DFT results

PBE+D3(BJ) run on AuSbTe2 (11-20) surface (space group R3m, No. 160), 4.1 Å thick layer (remark: doubtful: it includes the strain energy of another functional's geometry) finished: specific surface energy = 0.57 J m⁻²
GGA-PBE run on face-centered cubic nickel (001) surface, 12.1 Å thick layer (remark: doubtful: it includes the strain energy of another functional's geometry) finished: specific surface energy = 2.22 J m⁻² [experiment: Ni (Fm-3m): mean surface energy 1.82 J/m²]
BLYP run on alpha-As2Te3 (space group C2/m), (100) surface, 7.0 Å film (remark: doubtful: it includes the strain energy of another functional's geometry) finished: specific surface energy = -0.01 J m⁻²
GGA-PBE run on copper chromium diselenide (11-20) surface (space group R3m, No. 160), 7.3 Å thick layer (remark: doubtful: it includes the strain energy of another functional's geometry) finished: specific surface energy = 0.44 J m⁻²